Formula	Symmetry	Theory	Energy of formation [eV per atom]	lab value
D022 TiAl3	I4/mmm	r2SCAN meta-GGA	-0.4	formation enthalpy = -142.26 kJ/mol (298 K)